Calculated properties

With r²SCAN+D3(BJ), we obtain for GaYNa2S4 in I-4 (remark: doubtful: it relaxed to a cell whose proportions differ from the given one's by over 8%) an electron effective mass m* of 0.93 m_0.
With DD-r²SCANH, we obtain for CsRbAuCl in R3m a calculated band gap Eg of 4.58 eV.
With HSE, we obtain for Ag2CsF3 in Immm (remark: without LO-TO splitting) a highest-frequency Γ mode without LO–TO splitting of 290 cm⁻¹.
Calculations on GaNiCaSr in R3m with GGA-PBEsol yield a ρ0λ averaged over transport directions of 14.08 10⁻¹⁶ Ω m², a resistivity–mean free path product in the basal plane of 12.69 10⁻¹⁶ Ω m², a ρ0λ along c of 18.03 10⁻¹⁶ Ω m², a Voigt-Reuss-Hill Poisson ratio ν_VRH of 0.378, a vL (polycrystal) of 3.133 km s⁻¹ and an aggregate shear-wave velocity VS of 1.388 km s⁻¹.
Calculations on RhRuBa2Ge2 in P-4m2 with HSE (remark: doubtful: it relaxed to a cell whose proportions differ from the given one's by over 8%; without LO-TO splitting) yield a highest-frequency Γ mode without LO–TO splitting of 269 cm⁻¹.
With LDA, we obtain for CrTiSe2 in P-31m (remark: doubtful) a cell volume per atom of 15.5 A^3/atom.
Calculations on OsNbLiSi in F-43m with HSE03 yield a cell volume per atom of 13.7 A^3/atom.
With SG4, we obtain for NbCsRb2O4 in I-42m (remark: without LO-TO splitting) a highest-frequency Γ mode without LO–TO splitting of 796 cm⁻¹.
With rVV10, we obtain for AlSiTe3 in P-31m a formation energy per atom of -0.22 eV/atom.
Calculations on AlPdLi2 in F-43m with r²SCAN+SOC yield a density of electronic states g(E) within roughly 0.2 eV on either side of the Fermi level of 0.351 states/eV per atom and an average vF of 8.926 10⁵ m/s.
Calculations on VTiSn2C4 in P3m1 with HSE yield a formation energy per atom of 0.46 eV/atom.
Calculations on Si5C3 in R3m (uniaxial [0001] strain of +1%) with non-SCC DFTB (tight binding) (remark: doubtful: it relaxed to a cell whose proportions differ from the given one's by over 8%) yield a strain energy per atom of 1.613 meV/atom and a uniaxial stress (tension positive) of 3.451 GPa.